DFT results

* hexagonal tantalum diboride, strained +3.6% in shear between [1-100] and [0001]: MACE-MPA-0 (machine-learned potential) lowest optical phonon at the zone centre (negative if imaginary) 340.1 cm⁻¹
* antifluorite sodium selenide, +1% (111) biaxial strain: PBE+D3(BJ) energy relative to the unstrained cell 0.458 meV/atom, mean in-plane stress, positive in tension 0.531 GPa
* vacancy-ordered double perovskite cesium hexachlorostannate (Fm-3m), -1% (001) biaxial strain: GLLB-SC electron effective mass 0.70 m_e
* WMoN (R3m): DFT (PBEsol) density of states within about 0.2 eV of the Fermi level 0.544 states/eV per atom, mean Fermi velocity 4.074 10⁵ m/s, Drude plasma energy (mean over directions) 4.698 eV, Drude plasma energy (in the basal plane) 5.012 eV, Drude plasma energy (along c) 3.996 eV, resistivity times mean free path, ρλ (mean over directions) 10.29 10⁻¹⁶ Ω m²
* GeIrRuV (P4mm): DFT (PBEsol) bulk modulus 260 GPa
* SrMg2Bi2 intermetallic (P-3m1): DFT (PBE) volume 33.0 Å³/atom
* zinc-blende AlP (F-43m): DFT (PBEsol) (remark: without LO-TO splitting) highest zone-center phonon 435 cm-1 [measured: zone-centre TO phonon = 54.5 meV (zincblende)]
* Li2CaPbO4 (I-42m): MACE-MPA-0 (machine-learned potential) elastic constant C44 27.62 GPa, Poisson's ratio (Hill average) 0.363, longitudinal speed of sound in a polycrystal 4.123 km/s, transverse speed of sound in a polycrystal 1.911 km/s, elastic Debye temperature 272.2 K